formula; symmetry; theory; remark; largest atomic moment [μB]; magnetisation [T]
BaVSe4; Pna21; r2SCAN meta-GGA; the magnetic order is undecided; 1.28; 0.00